* Na₂Hf₂O₅ (space group No. 12): DFT (PBEsol) atomic volume 16.5 A^3/atom
* CdZn₅STe₄Se (space group No. 8): DFT (PBEsol) atomic volume 26.3 A^3/atom
* Sc₄HfTiIr₆ (space group No. 12): SG4 atomic volume 16.1 A^3/atom
* ordered Sn₀.₁₂₅Si₀.₈₇₅ (space group No. 115), +2.4% (001) biaxial strain: GFN1-xTB (tight binding) atomic volume 23.6 A^3/atom